Computed values

According to HSE06 hybrid DFT, GaAlB2N4 in Amm2 (under biaxial strain of +0.8% in the (001) plane) has a calculated band gap of 4.42 eV.
At the PBEsol+SOC level, ordered In0.25Al0.75P in P3m1 shows a calculated band gap of 1.33 eV.
At the r2SCAN meta-GGA level, tin carbide in P3m1 (under biaxial strain of +1.6% in the (0001) plane) shows a calculated band gap of 0.85 eV.
At the HSE06 hybrid DFT level, K2SrSnS4 in I-42m (under biaxial strain of -4.5% in the (001) plane) shows a calculated band gap of 3.44 eV.